Computed values

Cl diffusion along the Σ5 (001) twist grain boundary in fcc Cu | RPBE (remark: the same calculation in r2SCAN missed its lab check) | migration energy of the substitutional chlorine–copper vacancy complex along [310] 0.80 eV | migration energy of the substitutional chlorine–copper vacancy complex along [-130] 0.80 eV